We ran r2SCAN on KHSO3 [P-1] and found that its average electron effective mass is 1.52 m₀. We ran r2SCAN on Ba3Pb4 intermetallic [Immm] and found that its ΔHf is -0.68 eV per atom. We ran PBEsol on Ba2SeH2 [I4/mmm] and found that its average electron effective mass is 0.45 m₀. When the calcium bismuth oxide Ca7Bi3O2 [I4/mmm] (using the Sr7Bi3O2 cell parameters) is calculated with PBEsol, the average nearest-neighbour interatomic distance is 2.854 Å and the mean radius of the first coordination shell around the calcium site is 3.309 Å. We ran HSE06 on SbTlF6 [R-3] and found that its calculated lowest direct band-gap energy E_dir is 5.747 eV. We ran r2SCAN on Cd2Zn3Se3Te2 [R3m] (external pressure of 1 GPa) and found that its mean atomic volume is 27.0 Å³/atom. We ran r2SCAN+D3(BJ)-ATM on Nb8Ag intermetallic [I4/mmm] and found that its mean atomic volume is 17.8 Å³/atom. When Zr2PdMn3Al2 intermetallic [P3m1] ((10-10) plane strained biaxially by +0.8%) is calculated with PBEsol, the lattice parameter c is 8.225 Å, the volumetric mass density is 6.533 g/cm3, the average nearest-neighbour interatomic distance is 2.553 Å, the minimum first-shell distance around Pd is 2.543 Å, the longest Pd bond length in the first coordination shell is 2.870 Å and the ε⊥ (normal to the (10-10) plane) is -0.765 %. When K3BiAs6Se12 [P-3] (ε_[1-100] = +2%, uniaxial) is calculated with r2SCAN, the average electron effective mass is 0.36 m₀. We ran PBEsol on SrAl2SnO6 [P4/mmm] and found that its mean atomic volume is 10.3 Å³/atom. When the zirconium silver germanide ZrAgGe2 [P4/nmm] is calculated with r2SCAN, the mean atomic volume is 18.1 Å³/atom. When Lu2NBi [P4/nmm] is calculated with MS0, the calculated electronic band gap is 0.00 eV. We ran HSE06 on Ba3In2As2P2 [Cm] and found that its mean atomic volume is 31.1 Å³/atom. We ran WC on carbonyl sulphide [R3m] (remark: doubtful: it includes the strain energy of another functional's geometry) and found that its ΔHf is -0.47 eV per atom. We ran HSE06 on Ta2Pt intermetallic [I4/mmm] and found that its calculated electronic band gap is 0.00 eV. When POF [P21] is calculated with LDA (remark: doubtful), the directionally averaged hole effective mass (harmonic mean) is 0.936 m₀.